Calculations on anatase TiO2 (I41/amd) (-1.6% biaxial strain in the (100) plane) with GFN1-xTB (tight binding) yield a theoretical VBM–CBM gap of 1.67 eV. In experiments on unstrained TiO2 (anatase, I41/amd), the band gap is 3.29 eV.
With hybrid DFT (HSE06), we obtain for CdCoF4 (Cmmm, orthorhombic) a theoretical VBM–CBM gap of 3.53 eV.
With revTPSS, we obtain for TiCoNiSi3 (R3m, rhombohedral) ((0001) in-plane biaxial strain of +2%, no out-of-plane cell relaxation) a theoretical VBM–CBM gap of 0.00 eV.
Calculations on CdZnF4 (Cmmm, orthorhombic) (P = 9 GPa) with GW (G0W0@PBE) yield a theoretical VBM–CBM gap of 6.21 eV.
Calculations on Sr2BiTaO6 (I4/m, tetragonal) with HSE06@PBE yield a theoretical VBM–CBM gap of 3.78 eV.
Calculations on Ge3Hf2SnO9 (P3m1) with HSE06@PBE yield a theoretical VBM–CBM gap of 4.08 eV.
Calculations on C2Si3 (C2/m, monoclinic) with DFT (PBE) yield a theoretical VBM–CBM gap of 0.00 eV.
Calculations on zirconia (P42/nmc, tetragonal) (P = 6 GPa) with GLLB-SC yield a theoretical VBM–CBM gap of 7.20 eV. As measured, ZrO2 (tetragonal, P42/nmc) at ambient pressure has a band gap of 5.8 eV.